Calculated properties

Crystal	Symmetry	Case	Method	Maximum distance from V to its first-shell neighbors [Å]	Relative change in the (010) interplanar spacing [%]
VTaRu<sub>2</sub>O<sub>8</sub>	Imm2, No. 44	+1.2% biaxial strain in the (010) plane	DFT-r2SCAN	2.070	-0.669